First-principles data

formula & case & method & remark & result \\
\hline
amorphous Ga-Zn oxide (Ga:Zn = 1:5) & O atom (bonded to 5 Zn; to 4 Zn without the defect; 3.56 Å from the defect) at an O vacancy (charge +2; the missing O was bonded to 4 Zn; nearest metals Zn at 2.3 Å, Zn at 2.4 Å, Zn at 2.6 Å, Zn at 3.3 Å and Zn at 3.4 Å) & r2SCAN & such values missed their lab check; a learned potential made the glass & ¹⁷O quadrupolar coupling constant C_Q 2.51 MHz; quadrupolar asymmetry 0.36 \\
bare Rh(111) & band of the Al-Cl stretch of Cl bonded to Al (one mode per cell) at the reacting site after the step AlCl3 → AlCl2* + Cl*, 1.0 nm² cell & r2SCAN+rVV10 & the product may have lower forms & average length of the stretching bonds 2.097 Å; bond-parallel Cartesian force constant k$_{∥}$ between the two bonded atoms 14.3 eV/Å² \\
second intermediate in the aqueous cleavage of the Ge-Ge bond of Ge(OH)3-GeH3 (a cluster model of germanium) by NH2O⁻ & 3 further explicit waters, etchant at 1 mol/L, associative path; at this point: with the bond broken and a new group on the center & B3LYP-D4/C-PCM & - & distance between the central Ge and the leaving Ge 4.136 Å \\
hydroxylated bixbyite Y2O3(111), with 3.1 bridging OH per nm² & etch step *Y + *OH + HCl(g) + H2O(g) → *Y-Cl + H2O(g) + H2O(g) (HCl turning OH into H2O, with H2O as the proton's relay), 1.94 nm² cell & ωB97M-V//r2SCAN+rVV10 & not checked against measurements; a barrierless path may exist; a lower path may exist; the barrier may be largely the molecule's release from another site & intrinsic barrier from the adsorbed state 0.25 eV; relative energy of the transition state, with the separated reactants as zero -0.72 eV; E$_{a}$,rev (from the adsorbed products) 1.99 eV; overall energy barrier, desorption included (largest energy rise from any state to any later state) 1.60 eV \\